Simulation summary

wurtzite GaN (P63mc), Sn on Ga's site next to a vacancy of Ga, charge -1, spin 1/2, about C1 symmetry, nucleus: N with 3 Ga at 1.92 to 1.93 Å, with the most spin by r2SCAN on HSE06 geometries (remark: in a test radical the isotropic part was over 25% off the all-electron value) => ¹⁴N isotropic hyperfine coupling constant 61.2 MHz, dipolar hyperfine coupling T of ¹⁴N (A∥ = A_iso + 2T) 37.1 MHz
beta-Si3N4, Ti_i, charge 0, spin 1, about Ci symmetry, nucleus: N with 3 Si at 1.73 Å, 3.31 Å from the atom with the most spin, mean of 2 alike by r2SCAN on HSE06 geometries (remark: this charge is never the stable one; in a test radical the isotropic part was over 25% off the all-electron value) => ¹⁴N isotropic hyperfine coupling constant 3.67 MHz, dipolar hyperfine coupling T of ¹⁴N (A∥ = A_iso + 2T) 0.45 MHz
2H-AlN, Al_N, charge 0, spin 1, about C3v symmetry, nucleus: N with 4 Al at 1.86 to 1.92 Å, 3.4 Å from the atom with the most spin, mean of 3 alike by PBEsol on HSE06 geometries => ¹⁴N isotropic hyperfine coupling constant 1.86 MHz, dipolar hyperfine coupling T of ¹⁴N (A∥ = A_iso + 2T) 0.57 MHz, quadrupolar coupling constant C_Q for nitrogen-14 -0.46 MHz, atomic spin population (Voronoi partitioning) 0.022 electrons
Si2N2O (Cmc21), O_N, charge 0, spin 1/2, about C1 symmetry, nucleus: N with 3 Si at 1.73 to 1.74 Å, 2.67 Å from the atom with the most spin by PBEsol on HSE06 geometries (remark: this charge is never the stable one) => ¹⁴N isotropic hyperfine coupling constant 8.08 MHz, dipolar hyperfine coupling T of ¹⁴N (A∥ = A_iso + 2T) 2.50 MHz, quadrupolar coupling constant C_Q for nitrogen-14 -1.81 MHz, atomic spin population (Voronoi partitioning) 0.059 electrons